At the r2SCAN+SOC level, orthorhombic Y2La2GePTe2 in Cmmm, No. 65 (3 + 3 superlattice) (remark: doubtful: it includes the strain energy of another functional's geometry) shows a formation energy of -1.54 eV per atom. According to r2SCAN, trigonal AuPtAg4 in P-3m1, No. 164 (2 + 2 superlattice) has a formation energy of -0.04 eV per atom.